Computed values

[N12] MnFe2Ni2 [C2/m] (remark: doubtful): density of states within about 0.4 eV of the Fermi energy = 1.448 states/eV per atom, spin polarization around the Fermi energy = -16.71 %, maximum spin magnetic moment on a single atom = 1.317 μ_B
[PBEsol] AlFe2Mn [Fm-3m], vanadium at the Mn position, site fraction 1/8 (remark: not the ground state): density of states within about 0.4 eV of the Fermi energy = 0.804 states/eV per atom, spin polarization around the Fermi energy = 67.52 %, total magnetic moment per cell = 14.14 μ_B, maximum spin magnetic moment on a single atom = 2.179 μ_B
[AM05] Na5Li3 [Im-3m]: density of states within about 0.4 eV of the Fermi energy = 0.495 states/eV per atom
[HSE06] V8W [I4/mmm], Cr_V (14-fold site), site fraction 1/24: density of states within about 0.4 eV of the Fermi energy = 1.024 states/eV per atom
[LDA (VWN)] AuCa2Pd3 [R-3m], neutral Ca_Au, 24-atom host supercell: density of states within about 0.4 eV of the Fermi energy = 0.424 states/eV per atom
[r²SCAN] Ga3LaNi [I4mm], Zn_Ga (6-fold site), site fraction 1/15: density of states within about 0.4 eV of the Fermi energy = 0.493 states/eV per atom
[HSE06] CaO4Ti2 [Cmcm] (remark: doubtful: it relaxed to a cell whose proportions differ from the given one's by over 8%): density of states within about 0.4 eV of the Fermi energy = 0.058 states/eV per atom
[r²SCAN] CMn4 [Pm-3m], Si_C, site fraction 1/7: density of states within about 0.4 eV of the Fermi energy = 0.735 states/eV per atom, spin polarization around the Fermi energy = -40.03 %, total magnetic moment per cell = 99.64 μ_B, maximum spin magnetic moment on a single atom = 4.179 μ_B
[vdW-DF-cx] Cu3O [P-31m]: density of states within about 0.4 eV of the Fermi energy = 0.264 states/eV per atom
[r²SCAN] Hf3Zr9Mo3C13F2 [P1], far pair: density of states within about 0.4 eV of the Fermi energy = 0.250 states/eV per atom
[r²SCAN] lead palladium oxide (PbPdO2) [Imma]: density of states within about 0.4 eV of the Fermi energy = 0.069 states/eV per atom
[HSE06] Pd2Te3 [R-3], neutral N_i, 40-atom host supercell: density of states within about 0.4 eV of the Fermi energy = 0.395 states/eV per atom